Calculated properties

[MACE-MPA-0 (machine-learned potential)] delafossite CoO₂Pt, uniaxially strained by -2% along [11̄00]: energy relative to the unstrained cell = 2.047 meV/atom, uniaxial stress, positive in tension = -3.155 GPa
[PET-OMAD-S (machine-learned potential)] In2PAs [Pm], +1.5% biaxial strain in the (100) plane, other dimensions held: energy relative to the unstrained cell = 5.056 meV/atom, mean in-plane stress, positive in tension = 1.949 GPa